First-principles data

gaseous CMe⁻, triplet, anion of: methylcarbon; ωB97X-D3(BJ); Hirshfeld charge on the central C atom -0.71 e; Hirshfeld charge on the methyl ligand -0.29 e; Hirshfeld spin population on the central C atom 1.65; Hirshfeld spin population on the methyl ligand 0.35